{"compound": "gas-phase ligand-exchange reaction IrH(CO)4 + Zn(C2H5)2 → Ir(C2H5)(CO)4 + ZnH(C2H5)", "method": "r2SCAN-D4 on a saddle from the learned potential OrbMol-v2", "remark": "not checked against measurements; DFT didn't confirm this saddle", "singlet TS electronic energy with respect to the isolated reactants [kJ/mol]": 233.5}
{"compound": "gas-phase reaction WF6 + Si(OH)3(Si(OH)3) → W(Si(OH)3)F5 + SiF(OH)3", "system": "second reactant: a molecular model of an oxygen vacancy, which is an Si-Si bond; surface modeled: silica", "method": "r2SCAN-D4 on a saddle from the learned potential OrbMol-v2", "remark": "not checked against measurements; DFT didn't confirm this saddle", "singlet TS electronic energy with respect to the isolated reactants [kJ/mol]": 100.1}